{"compound": "hexagonal SiC (4H, P6₃mc) with 3.0×10²¹ V atoms/cm³ occupying 6.25% of the Si positions", "system": "periodic array of neutral dopants, site beside 4 C (quasi-cubic), at the undoped r2SCAN lattice, no spin-orbit coupling", "method": "TASK on r2SCAN geometries", "remark": "not checked against measurements", "mean energy of the minority-spin V d level in the conduction band relative to the VBM [eV]": 3.92, "E − EV at the bottom of the minority-spin V d conduction-band level [eV]": 3.00, "E_top of the minority-spin V d conduction-band level − E_VBM [eV]": 6.15, "occupation of the minority-spin V d state in the CB [%]": 0.0, "V weight of the minority-spin V d level in the CB [%]": 66}
{"compound": "diamond-cubic Ge (Fd-3m) with 3.12% of its atoms replaced by V (1.4×10²¹ cm⁻³)", "system": "periodic charge-neutral doping, pristine r2SCAN lattice constants, SOC not included, using the L-valley conduction band edge", "method": "HSE06 on r2SCAN geometries", "remark": "not checked against measurements", "mean energy of the minority-spin V d level in the conduction band relative to the VBM [eV]": 2.34, "E − EV at the bottom of the minority-spin V d conduction-band level [eV]": 2.34, "E_top of the minority-spin V d conduction-band level − E_VBM [eV]": 2.34, "occupation of the minority-spin V d state in the CB [%]": 0.0, "V weight of the minority-spin V d level in the CB [%]": 42}